Calculated properties

Crystal  Space group  Case  Functional  Remark  Result
amorphous phase of Hf₂Si₂O₅N₂  -  reaction Si-O + HCl → Si-Cl + H-O of one molecule with one Si-O bond, at one 1.62 Å bond picked as typical, with the attacked Si bonded to 4 O, and the leaving O to 1 Si and 2 Hf at angles of 125° and 126° to the bond  rev-vdW-DF2 on r2SCAN+rVV10 geometries  the same calculation in r2SCAN+rVV10 missed its lab check on reaction energies; a learned potential made the glass; other bonds change too; the search is unsure in glasses with a metal; the molecule falls apart with no barrier; the attacked bond doesn't fully break  reaction energy (from the free gas and the empty glass, negative if favourable) 2.63 eV
the reaction CpH* → (Cp)* + H* on Ir(100)  -  -  optB88-vdW//rev-vdW-DF2  the same calculation in rev-vdW-DF2 missed its lab check  activation barrier from the adsorbed reactant 0.40 eV; energy of the transition state relative to the gas-phase reactant -2.51 eV
c-boron monoarsenide  -  C–Si defect pair (CAs–SiB), charge 0, atom: Si with 1 C at 1.89 Å and 3 As at 2.33 Å, part of the defect  HSE06 ΔSCF on r2SCAN geometries  such values missed their lab check; one k-point can split like atoms by about 0.3 eV; the frozen core may make Si's shifts 10 to 20% too large  core-level Si 2p binding-energy shift (relative to Si on B's site at charge +1) -0.25 eV
perovskite-type BaTiO₃ in which lanthanum replaces 4 of the barium atoms and scandium replaces 4 of the titanium atoms in 8 formula units  -  one quasi-random cell, stress-free, space group Cc, pseudocubic axes a ≤ b ≤ c  LDA  the same calculation in PBEsol on the r2SCAN+rVV10 structure missed its lab check  optical permittivity along a 5.57; optical permittivity along b 5.57; optical permittivity along c 5.67
perovskite BaTiO3 with 3 Nd for Ba and 3 Al for Ti in 8 formula units  -  one quasi-random cell, stress-free, space group P1, pseudocubic axes a ≤ b ≤ c  LDA  not checked against measurements; includes local shifts around the defects  mean polar displacement of Ti along a 0.019 Å; mean polar displacement of Ti along b 0.004 Å; mean polar displacement of Ti along c 0.026 Å
CuCl(110) surface  -  ligand transfer Cl* + Al(CH3)3 → CH3* + AlCl(CH3)2, which hands CH3 to a top Cu atom (originally bonded to 3 Cl), 1.60 nm² cell  rev-vdW-DF2//r2SCAN+rVV10  r2SCAN+rVV10 missed its lab check on barriers; a more strongly bound state lies off this path; no saddle was found; the product has a lower form; the whole slab distorted, so it may not be the real surface  overall barrier (largest rise from any state to a later one, desorption included) 1.06 eV
diamond-cubic germanium  -  Fe substitutional (FeGe), at the measured lattice, charge -2, spin 2, about D2d symmetry, nucleus: Ge with 4 Ge at 2.44 to 2.46 Å, 3.97 Å from the atom with the most spin, mean of 8 alike  HSE06  -  net spin on the atom (in its Voronoi cell) 0.016 electrons; net s spin on the atom (in its PAW sphere) 0.004 electrons; net p spin on the atom (in its PAW sphere) 0.006 electrons; net d spin on the atom (in its PAW sphere) 0.001 electrons
h-BN  P63/mmc  Si on B's site next to a vacancy of N, at the measured lattice, charge -1, spin 1/2, about C2 symmetry, nucleus: B with 2 N at 1.43 to 1.48 Å and 1 Si at 1.96 Å, 1.96 Å from the atom with the most spin, mean of 2 alike  HSE06  -  quadrupole coupling eQVzz/h of ¹¹B 3.75 MHz; field-gradient asymmetry η 0.37; net spin on the atom (in its Voronoi cell) 0.158 electrons; net s spin on the atom (in its PAW sphere) 0.007 electrons; net p spin on the atom (in its PAW sphere) 0.061 electrons
Sn at the (11-23)[1-100] symmetric tilt grain boundary in hcp Ru  -  one solute atom per 0.83 nm²  r2SCAN  this method missed its lab check  segregation energy from a substitutional site in bulk Ru (negative if bound) (most stable site) -1.34 eV
diamond cubic elemental silicon  -  Ga–Co defect pair (Ga(Si)–Coᵢ), charge 0, spin 1, about C3v symmetry, nucleus: Si with 3 Si at 2.35 to 2.36 Å, 1 Ga at 2.45 Å and 1 Co at 2.72 Å, 2.72 Å from the atom with the most spin, mean of 3 alike  r2SCAN on HSE06 geometries  the isotropic part lacks core polarization  isotropic ²⁹Si hyperfine coupling a -16.5 MHz; axial ²⁹Si hyperfine coupling b (A∥ = a + 2b) -1.41 MHz
gaseous Se(CF3)  -  name: (trifluoromethyl)selenium  G0W0@ωB97X-D3(BJ)//ωB97X-D3(BJ)  not checked against measurements  binding energy of occupied level 1 (counted from the highest, with levels of like energy grouped) 10.1 eV; binding energy of occupied level 2 (counted from the highest, with levels of like energy grouped) 10.5 eV; binding energy of occupied level 3 (counted from the highest, with levels of like energy grouped) 11.7 eV; binding energy of occupied level 4 (counted from the highest, with levels of like energy grouped) 13.0 eV; binding energy of occupied level 5 (counted from the highest, with levels of like energy grouped) 13.3 eV; binding energy of occupied level 6 (counted from the highest, with levels of like energy grouped) 15.6 eV
zinc blende GaN with Li on 4.17% of the cation sites and Ta on 4.17% of the cation sites  -  stress-free, one quasi-random Ga44Li2Ta2N48 cell  r2SCAN  not checked against measurements  energy relative to the wurtzite phase 46.0 meV per formula unit